Calculated properties

Crystal; Space group; System; Method; Remark; Result
CH3CH(CH3)CH2C(CH3)CH3 adsorbed on Ru(10-15); -; -; rev-vdW-DF2; -; "d_min(C–Ru), adsorbate C to surface Ru 2.15 angstrom; d_min(H–Ru), adsorbate H to surface Ru 1.86 angstrom; longest C–C bond in the adsorbed species 1.54 angstrom; carbon–hydrogen bond length in the adsorbate 1.20 angstrom"
bare W(110); -; "MoCl5 adsorbed on a full inhibitor layer of 3-hexyne (bound by hexyne → C6H9* + ½ H2; 3.4 per nm²), 1.48 nm² cell"; rev-vdW-DF2//r2SCAN+rVV10; "not checked against measurements; the adsorbed precursor is ionized, so this holds only at about one per cell"; molecular E_ads, negative for exothermic adsorption -1.24 eV
a-SiO2 (4.1 OH/nm²); -; "reaction O-H* + Ru(EtCp)2 → O-Ru(EtCp)* + EtCpH (Ru(EtCp)2 = bis(ethylcyclopentadienyl)ruthenium) at a full inhibitor layer of butyl(dimethylamino)dimethylsilane (bound by SiMe2(nBu)(NMe2) + H* → SiC6H15* + C2H7N; 2.1 per nm²), slab cell with a surface area of 1.45 nm²"; optB88-vdW//r2SCAN+rVV10; "not checked against measurements; one patch of a glass that a learned potential made; the separated products may be too high; the slab has a lower form"; E(separated products) − E(separated reactants) 2.00 eV
SiH2(NHtBu)2 adsorbed on fluorinated monoclinic ZrO2(-111), with 18.0 F per nm²; -; coverage 0.75 per nm², intact; r2SCAN+rVV10; "the surface is metastable, as it has a lower form; a bond of the surface opens"; "d_min(H_ads-Zr_surf) 2.12 angstrom; largest change in silicon-hydrogen bond length on adsorption 0.074 angstrom; largest change in silicon-nitrogen bond length on adsorption -0.035 angstrom; largest change in carbon-nitrogen bond length on adsorption 0.019 angstrom"
clean, flat fcc Rh(210) surface; -; smallest surface unit cell; DFT (r2SCAN); not checked against measurements; interband reflection probability of electrons 0.43
low-density a-InGaZnO4 (ρ = 5.24 g/cm³); -; "In atom (bonded to 5 O; 2.76 Å from the defect) at interstitial H (charge +1; as a hydroxyl; nearest metals In at 2.8 Å, Zn at 2.9 Å, In at 3.0 Å, Zn at 3.0 Å and In at 3.1 Å)"; DFT (r2SCAN); "not checked against measurements; a learned potential made the glass; includes a lasting rearrangement of the glass; without the cell's charged background, about 0.2 eV higher per unit of positive charge; with the core hole its sign may differ"; "initial-state In 1s core-level binding energy shift relative to the In average in the defect-free film -0.63 eV; ΔEB(In 1s, initial state) with respect to the same site in the defect-free cell -0.15 eV"
thermal ALD of Mo on Mo(110) from Mo(PF3)6, then O2, then CH3OH; -; doses: 10 Pa for 2 s then 100 Pa for 10 s then 100 Pa for 10 s, with 5 s purges; a mean-field microkinetic model on rev-vdW-DF2 (worse than guessing on published processes); "this model missed its lab check; saturation is unsure, as dense layers rebuild the surface; no growth of Mo; that may be false, as this functional puts deposition too far uphill"; "net Mo GPC at 100 °C 0.00 atoms/nm²; net Mo GPC at 200 °C 0.00 atoms/nm²; net Mo GPC at 300 °C 0.00 atoms/nm²; net Mo GPC at 400 °C 0.00 atoms/nm²"
a Si dangling bond (backed by two Si and one O) near the interface of HfO2 on Si(001); -; 0.4 Å into the Si from interface 1, the upper (001) face of Si against HfO2, total charge 0, reaction: Si• + HF → Si-F + H; DFT (r2SCAN); "one path at one site in one model; the released atom ends up bonded, not free; an end point may not be fully relaxed; not checked against measurements"; "EFS − E(DB⁰) − E(HF, gas) -1.16 eV; ΔE_rxn (separated reactants → separated products) -0.24 eV"
a-Si3N4 with an areal density of 4.3 per nm² for NH2 and 4.3 per nm² for NH; -; "reaction [CH3O3S]* + Ru(EtCp)2 → EtCp* + [CH3O3S]Ru(EtCp) (Ru(EtCp)2 = bis(ethylcyclopentadienyl)ruthenium) at a full inhibitor layer of methanesulfonic acid (bound by MeSO3H + NH2* → CH3SO3* + NH3; 3.4 per nm²), at a gas pressure of 10 Pa, in a 1.16 nm² simulation cell"; transition-state theory on ωB97M-V//r2SCAN+rVV10; "not checked against measurements; from a constrained structure, not a true saddle; its edge-sharing tetrahedra may be unusually reactive; one patch of a glass that a learned potential made; the final products' energy is unknown; the slab has a lower form; with estimated vibrations"; "log10 of net reaction events per site per second at 150 °C, disregarding competing reactions -61.7; log10 of net reaction events per site per second at 250 °C, disregarding competing reactions -50.2; log10 of net reaction events per site per second at 350 °C, disregarding competing reactions -42.3"
one Y atom on free-standing graphene with a six-atom hole (one ring) whose 6 rim atoms are replaced by N; -; where it lands; r2SCAN+rVV10; the spin state depends on the k-mesh; "Hirshfeld magnetic moment of Y 0.05 μB; total spin magnetic moment 0.46 μB"
SiClI2 on a ScSi(010) surface terminated by both Sc and Si atoms (indexed with c < a < b); -; -; rev-vdW-DF2; "this method missed its lab check; the program warned about an electronic state"; formation energy w.r.t. HCl(g) + SiH4(g) + HI(g) + H2(g) -4.99 eV
a-HfO2 (6.7 OH/nm²); -; "tricarbonyl(trimethylenemethane)ruthenium adsorbed on a full inhibitor layer of aniline (bound by aniline + OH* → C6H6N* + H2O; 4.2 per nm²), slab cell with a surface area of 1.19 nm²"; HSE06-D3(BJ)//r2SCAN+rVV10; "not checked against measurements; one patch of a glass that a learned potential made"; molecular E_ads, negative for exothermic adsorption -0.54 eV
indium zinc oxide (amorphous, 1 In per 2 Zn); -; O atom (bonded to 2 In and 2 Zn at 1.98 to 2.09 Å), non-defective cell, melt-quench realization 2; DFT (r2SCAN); "such values missed their lab check; a learned potential made the glass"; "C_Q (e²qQ/h) of ¹⁷O 1.96 MHz; EFG tensor asymmetry 0.10"
water attack on cluster-modeled SiCN (Si(OH)3-N(CH3)2) with Si-N bond rupture in aqueous solution; -; 3 additional explicit water molecules, pure water, associative pathway, not the lowest one found; r2SCAN-D4/SMD//B3LYP-D4; "this method missed its lab check; ωB97M-V's Si-N barriers are far below those from measured etch rates"; maximum Gibbs energy rise from the reactants or any minimum to a later transition state at 25 °C 44.5 kJ mol⁻¹
a-In–Ga–Zn–O with cation ratio In:Ga:Zn = 1:1:2; -; "In atom (bonded to 3 O and 1 H; to 4 O without the defect; 1.80 Å from the defect) at an O vacancy holding two H (charge +2; as one H on metal and a hydroxyl; the missing O was bonded to 1 In, 1 Ga and 2 Zn; nearest metals In at 2.0 Å, Zn at 2.2 Å, Zn at 2.4 Å, Ga at 2.6 Å and Zn at 3.5 Å)"; DFT (r2SCAN); "not checked against measurements; a learned potential made the glass; includes a lasting rearrangement of the glass; without the cell's charged background, about 0.2 eV higher per unit of positive charge; with the core hole its sign may differ"; "initial-state In 1s core-level binding energy shift relative to the In average in the defect-free film 0.76 eV; ΔEB(In 1s, initial state) with respect to the same site in the defect-free cell 0.29 eV"
bulk SiGe (F-43m) in which Sb substitutes for 6.25% of the Ge (N_Sb = 1.5×10²¹ cm⁻³); -; non-SOC calculation, ordered alloy host at its undoped r2SCAN lattice constants, periodic neutral impurity array; LAK on r2SCAN geometries; not checked against measurements; free-electron-to-donor ratio n/ND 1
Os; P63/mmc; r2SCAN structure; r2SCAN+SOC; -; "ρλ along the a axis at constant λ 6.89 ×10⁻¹⁶ Ω m²; c-axis ρ₀λ figure of merit in the constant-mean-free-path approximation 4.52 ×10⁻¹⁶ Ω m²; resistivity times electron mean free path (same λ for all states, from the directional mean of the conductivity) 5.86 ×10⁻¹⁶ Ω m²"
α-Al2O3; R-3c; N on O's site next to N on O's site, charge -1, spin 1/2, about C1 symmetry, nucleus: O with 4 Al at 1.86 to 1.99 Å, 2.74 Å from the atom with the most spin; hybrid DFT (HSE06); -; "¹⁷O A-tensor eigenvalue of smallest magnitude -6.30 MHz; ¹⁷O HFC principal value Aii (second largest in magnitude) -6.31 MHz; ¹⁷O principal hyperfine coupling constant (largest in magnitude) -18.4 MHz; core-polarization contribution to the ¹⁷O isotropic hyperfine coupling constant 3.00 MHz"
gas-phase dissociation MoCpCl2 → MoCpCl + Cl; -; -; ωB97M-V//ωB97X-D3(BJ); not checked against measurements; energy required to break the bond at T = 0 K 3.90 eV
the reaction Si2H6* + Cl* → SiH3SiH2* + HCl* on Si-terminated NbSi2(10-12); -; -; harmonic transition-state theory on optB88-vdW//rev-vdW-DF2; the same calculation in rev-vdW-DF2 missed its lab check on barriers; "common logarithm of the rate constant of the forward reaction in s⁻¹ per site, at 200 °C and unit coverages 0.9; common logarithm of the rate constant of the forward reaction in s⁻¹ per site, at 300 °C and unit coverages 3.1; common logarithm of the rate constant of the forward reaction in s⁻¹ per site, at 400 °C and unit coverages 4.7; log10 of the reverse rate constant in s⁻¹ at 300 °C, per site at unit coverages 9.7"
clean Mo(110) surface versus an a-TiO2 surface with 4.1 OH groups per nm²; -; "initial uptake of MoCl5 after the inhibitor butanal (100 Pa; a full layer wherever it stays), partial pressure of the precursor: 10 Pa"; transition-state theory on optB88-vdW//r2SCAN+rVV10 (no better than guessing on published processes); "r2SCAN+rVV10 missed its lab check on sticking probabilities; first steps on ideal surfaces, not a film's selectivity; one patch of a glass that a learned potential made; the limits are for a further step that takes 1 s or no time; this approach missed its lab check on selectivity; uptake on Mo(110) is rough; uptake on TiO2 is rough"; "lower bound on log10 of the ratio of uptake rates, Mo(110) to TiO2, at 250 °C -3.0; lower bound on log10 of the ratio of uptake rates, Mo(110) to TiO2, at 400 °C -6.2; lower bound on log10 of the ratio of uptake rates, Mo(110) to TiO2, at 550 °C -7.7; upper limit of log10 of the uptake rate on Mo(110) over that on TiO2 at 250 °C 0.0; upper limit of log10 of the uptake rate on Mo(110) over that on TiO2 at 400 °C -1.8; upper limit of log10 of the uptake rate on Mo(110) over that on TiO2 at 550 °C -1.6"
Ru-site S at the commensurate RuAl(110)/3C-SiC(111) heterointerface, Si-terminated on the SiC side; -; one impurity atom per 1.64 nm², near-coincidence match of 13:20 surface cells, in-plane rotation 16.1°, misfit accommodated by straining SiC 0.8% and -1.3%; RPBE; "the same calculation in r2SCAN missed its lab check; an idealized interface, with no sites tried inside the SiC"; change in Griffith work of interfacial separation per solute atom (Rice-Wang, negative if embrittling), solute on the RuAl fracture surface -1.39 eV
Σ55 (9-52)[11-2] symmetric tilt grain boundary in bcc Ta; -; -; DFT (PBEsol); "the same calculation in r2SCAN missed its lab check; may depend on the cell's size"; grain boundary energy 1.421 J/m2
substitution of NO3⁻ for H2O in aqueous [In(H2O)6]³⁺ to form [In(NO3)(H2O)5]²⁺; -; ligand, in any protonation state: nitrate; PBE0-D3(BJ)/SMD//B3LYP-D4 with 12 explicit outer waters; "the same calculation in ωB97M-V/SMD missed its lab check; the method's mean absolute error on like measurements is 2.2 log units"; log K for binding at 25 °C -0.9